ZrInSn in Cmcm, (131) surface; DFT-r2SCAN; surface energy: 1.0 J/m2
Ta₃Nb₂B₆ (tantalum niobium boride) in Amm2, (108) slab; DFT-r2SCAN; surface energy: 3.2 J/m2